Computed values

Hf3Zr3C4N2 (space group P-3m1) by r2SCAN+D3(BJ)-ATM => density of states within about 0.4 eV of the Fermi level 0.177 states/eV per atom
tetragonal Na3CoO2 (space group P4_2/mnm), (100) face, 13.9 Å film by HISS => net moment 0.3 μB per atom
tetragonal ZnSiSb2 (space group I-42d), (110) face, 12.8 Å film by optB88-vdW => electron affinity 4.5 eV
Ti4AgZn (space group P4/mmm) by SevenNet-l3i5 (machine-learned potential) => elastic constant C44 61.73 GPa, Poisson's ratio (Hill average) 0.410, longitudinal speed of sound in a polycrystal 4.875 km/s, transverse speed of sound in a polycrystal 1.901 km/s, elastic Debye temperature 250.3 K
trigonal InB2P2As (space group P3m1), (11-20) face, 5.2 Å film by DFT-HSE06 => theoretical band gap 0.5 eV
monoclinic Mg6SSe5 (space group C2/m) by N12 => bulk modulus 66 GPa
hexagonal Y3Ge5 (space group P-62c), Lu-for-Y substitution, 1 in 12 by DFT-r2SCAN => density of states within about 0.4 eV of the Fermi level 0.283 states/eV per atom
monoclinic Mg2V3O8 (space group C2/m), (100) face, 9.8 Å film by DFT-r2SCAN => surface energy 1.2 J/m²
LiSbF6 (space group R-3), (10-10) surface, 4.5 Å film by DFT-HSE06 => theoretical smallest direct gap 2.289 eV
tetragonal Nb3Au2 (space group I4/mmm), Si-for-Nb substitution (next to 5 Au and 9 Nb), 6.67% Si by DFT-PBEsol => density of states within about 0.4 eV of the Fermi level 0.655 states/eV per atom
rhombohedral RuCo7Si8 (space group R3), neutral vacant Co site (site 2 of 3), 32-atom cell, from the pure elements by PET-OMat-S (machine-learned potential) => defect formation energy 1.5 eV
cubic Ti2RuRh (space group Fm-3m), (110) face, 10.8 Å film by DFT-r2SCAN => surface energy 2.1 J/m²